Computed values

gaseous Hdmae, name: 2-dimethylaminoethanol; ωB97M-V without VV10//ωB97X-D3(BJ); permanent electric dipole moment: 2.62 D; electronic contribution to the mean static polarizability: 10.0 Å^3
bare Ru(0001) slab, reaction Ta(NMe2)5 → Ta(NMe2)4* + NMe2* (Ta(NMe2)5 = pentakis(dimethylamido)tantalum) at a full inhibitor layer of (dimethylamino)trimethylsilane (bound by SiMe3(NMe2) → SiC5H14N* + ½ H2; 1.9 per nm²), supercell area of 1.57 nm²; r²SCAN+rVV10 (remark: not checked against measurements; a product has no bond to the surface, and might desorb; the inhibitors move aside, over an unknown barrier); reaction energy from the separated reactants to the adsorbed products: 0.47 eV
Zn-doped anatase TiO$_2$ (1 Zn substituting for Ti and 1 interstitial Zn per 8 formula units), lowest-energy configuration found, zero stress, space group P1, axes of the ideal anatase cell with a ≤ b; DFT-LDA (remark: not checked against measurements; the cell is polar, so this may be a frozen ferroelectric's response; includes local shifts around the defects); polarization estimated from nominal ionic charges: 9.6 μC/cm2
zinc-blende InSb (space group F-43m), Zn on In's site; DD-RSH-CAM; nearest-neighbour Zn–Sb distance, charge state -1: 2.68 Å; magnitude of the Zn displacement from its lattice site for defect charge -1: 0.04 Å
gas-phase reaction ScCp3 → ScCp2 + Cp; optB88-vdW//PBE0-D3(BJ) (remark: not checked against measurements); heat of reaction, ΔH, at 298 K: 294.7 kJ/mol
amorphous InGaZnO4 of low density (5.24 g/cm³), O atom (bonded to 2 In and 1 Zn; 3.25 Å from the defect) at an O vacancy (charge 0; the missing O was bonded to 2 Ga and 1 Zn; nearest metals Zn at 1.5 Å, Ga at 1.5 Å, Ga at 2.6 Å, In at 3.3 Å and In at 3.8 Å); DFT (r2SCAN) (remark: not checked against measurements; a learned potential made the glass; includes a lasting rearrangement of the glass; with the core hole its sign may differ); ΔE$_B$(O 1s, initial state) with respect to the pristine-film O average: -0.66 eV; ΔE$_B$(O 1s, initial state) with respect to the same site in the defect-free cell: -0.05 eV
amorphous SiO$_2$ slab bearing 4.1 OH per square nanometer of surface, band of the antisymmetric C-H stretch of CH3 bonded to O (4 modes per cell) at the reacting site after the step O-H* + Si(nPr)(OMe)3 → O-Si(nPr)(OMe)2* + MeOH, simulation cell of 1.5 nm²; r²SCAN+rVV10 (remark: such values missed their lab check in r2SCAN+rVV10; one small patch, and a learned potential made the glass; the product may have lower forms); intensity-weighted band center in the harmonic approximation: 3095 cm-1; anharmonic wavenumber estimated from a Morse potential: 2966 cm-1; harmonic frequency ω of the deuterated analog (D for H): 2297 cm-1
Si (silicon) (space group Fd$\bar{3}$m), Si primary knock-on atom (PKA), primary knock-on atom with 4 bonds to Si, directed along [0.33 0.32 1], 30° from head-on with a bonded neighbor, aimed 1.2 Å wide of the Si atom 2.0 Å ahead, 144-atom system at 0 K; r²SCAN molecular dynamics; maximum displacement of the primary knock-on atom after a recoil of 6.91 eV: 1.09 Å; maximum displacement of the primary knock-on atom after a recoil of 9.95 eV: 1.58 Å; maximum displacement of the primary knock-on atom after a recoil of 11.9 eV: 2.68 Å; maximum displacement of the primary knock-on atom after a recoil of 14.3 eV: 3.14 Å; maximum displacement of the primary knock-on atom after a recoil of 17.2 eV: 3.48 Å; maximum displacement of the primary knock-on atom after a recoil of 20.6 eV: 3.79 Å